Computed values

| Formula | Symmetry | Case | Theory | Remark | Result |
|---|---|---|---|---|---|
| 4H-SiC | - | C-on-Si antisite defect next to P incorporated on the Si sublattice, 4H polytype, charge 0, spin 1/2, on the quasi-cubic site of Si and the quasi-cubic site of Si, about C1 symmetry, nucleus: C with 1 P at 1.71 Å and 2 Si at 1.82 to 1.83 Å, 2.64 Å from the atom with the most spin | r2SCAN on HSE06 geometries | this charge is never the stable one; in a test radical the isotropic part was over 25% off the all-electron value | isotropic HFCC for ¹³C 43.8 MHz; anisotropic ¹³C HFC A_aniso (A∥ = A_iso + 2A_aniso) 3.35 MHz |
| C | Fd-3m, No. 227 | substitutional Be next to substitutional Ge, charge -1, spin 1/2, about C3v symmetry, nucleus: C with 4 C at 1.52 to 1.56 Å, 2.67 Å from the atom with the most spin, mean of 3 alike | DD-PBE0 on HSE06 geometries | - | isotropic HFCC for ¹³C 9.34 MHz; anisotropic ¹³C HFC A_aniso (A∥ = A_iso + 2A_aniso) 1.79 MHz; spin density integrated over the atom's Voronoi cell 0.014 electrons |